DFT results

GGA-PBE run on cubic aluminum arsenide, -4.5% biaxial strain parallel to (001) finished: static dielectric constant ε0 = 11.4; vs lab value: unstrained AlAs (zincblende, F-43m): static permittivity = 10.1 (300 K)
PBE+U run on Gd2Ru5Ga9 in I4/mmm finished: lattice parameter a = 6.198 Å, c = 13.59 Å
PET-MAD-S 1.6+D3(BJ) (machine-learned potential) run on Hg2OI in C2/c, +1.6% uniaxial strain along [100] finished: ΔE vs. the undeformed cell = 1.129 meV/atom, applied uniaxial stress (σ > 0 for tension) = 0.912 GPa
GGA-PBE run on Sr2SbTaO6 in No. 123, external pressure of 8 GPa finished: atomic volume = 14.0 A^3/atom